DFT results

compound & space group & case & theory & result \\
\hline
Ba2PtInO6 & Fm-3m & N substituting for O, 1 in 24 & DFT-PBEsol & substitution energy 3.88 eV \\
Ta3Pd & Cmmm & (100) face, t_film = 10.3 Å & DFT-PBEsol & density of states within about 0.2 eV of the Fermi energy 0.998 states/eV per atom \\